First-principles data

r2SCAN+SOC predicts that an intermetallic SrMg2Pt(0 0 1) slab [Cmcm, orthorhombic] (thickness t = 12.2 Å) has an average DOS within approximately ±0.2 eV of the Fermi level of 0.503 states/eV per atom.
r2SCAN gives an intermetallic MgScPd4Sn2(11-20) slab [R-3m, rhombohedral] (thickness t = 6.8 Å) (remark: doubtful) an average DOS within approximately ±0.2 eV of the Fermi level of 0.476 states/eV per atom.
r2SCAN gives an α-Po(3 1 1) slab (thickness t = 7.0 Å) an average DOS within approximately ±0.2 eV of the Fermi level of 0.640 states/eV per atom.
HSE12s gives an intermetallic BaZnSn2(0 0 1) slab [Cmcm, orthorhombic] (thickness t = 7.1 Å) (remark: doubtful) an average DOS within approximately ±0.2 eV of the Fermi level of 0.471 states/eV per atom.
HSE06 predicts that a (100) thin film of vanadium nitride V4N3 (thickness of about 8 Å, with substitution of the outermost V by Nb) has an average DOS within approximately ±0.2 eV of the Fermi level of 0.443 states/eV per atom.
HSE06 predicts that the (11-20) facet of silver manganese selenide AgMnSe2 [P-3m1, trigonal] (thickness t = 7.5 Å) has an average DOS within approximately ±0.2 eV of the Fermi level of 0.269 states/eV per atom, a DOS spin polarization near E_F of 99.99 % and a maximum site-projected spin moment of 4.339 μB.
HSE06 gives an intermetallic MgLa2(0 0 1) slab [Cmcm, orthorhombic] (thickness t = 8.6 Å) (remark: doubtful: the cells may differ in a second way, such as a distortion that only some of them made, so their differences needn't come from the stated change) an average DOS within approximately ±0.2 eV of the Fermi level of 1.264 states/eV per atom.
r2SCAN+rVV10 gives an intermetallic Y2IrNi(0 1 0) slab [Amm2, orthorhombic] (thickness t = 11.6 Å) an average DOS within approximately ±0.2 eV of the Fermi level of 0.657 states/eV per atom.
HSE06 gives the gadolinium copper germanide GdCu2Ge2 [I4/mmm, tetragonal] an average DOS within approximately ±0.2 eV of the Fermi level of 0.191 states/eV per atom, a DOS spin polarization near E_F of -2.10 % and a maximum site-projected spin moment of 7.110 μB.
HSE12s gives MnFe3Ni2 [P4mm] an average DOS within approximately ±0.2 eV of the Fermi level of 0.220 states/eV per atom, a DOS spin polarization near E_F of -7.69 % and a maximum site-projected spin moment of 3.896 μB.
HSE06 predicts that the (100) surface of La2Sc2Bi2P [I4/mmm] (4.8 Å film) has an average DOS within approximately ±0.2 eV of the Fermi level of 0.925 states/eV per atom.
PBEsol gives an ordered TiGe0.5Si1.5(1 1 0) slab [Pmm2, orthorhombic] (thickness t = 4.5 Å) an average DOS within approximately ±0.2 eV of the Fermi level of 0.655 states/eV per atom.
r2SCAN+D3(BJ)-ATM gives a Rb2TaF2Br4(1 1 0) slab [C2/m, monoclinic] (thickness t = 17.8 Å) an average DOS within approximately ±0.2 eV of the Fermi level of 0.515 states/eV per atom.
HSE06 predicts that a (100) thin film of TaSiP (about 8 Å thick, orientation given in the ordered crystal's axes, with niobium in place of the outermost tantalum) has an average DOS within approximately ±0.2 eV of the Fermi level of 0.281 states/eV per atom.
HSE06 predicts that an intermetallic Ni3Sn2(10-11) slab [R-3m, rhombohedral] (thickness t = 13.2 Å) has an average DOS within approximately ±0.2 eV of the Fermi level of 0.452 states/eV per atom.
HSE06 gives the (0 1 0) facet of palladium tin phosphide Pd2SnP [Pnma, orthorhombic] (thickness t = 9.2 Å) an average DOS within approximately ±0.2 eV of the Fermi level of 0.369 states/eV per atom.